Calculated properties

1. trigonal Hf4MoSe8Te2 (P3m1): r2SCAN+rVV10 formation energy -1.17 eV per atom